AcRb$_2$Se$_4$Y (P2/m) by DFT (PBEsol) => bulk modulus 35 GPa
Ti2GaC (R3m) by DFT (PBEsol) => bulk modulus 149 GPa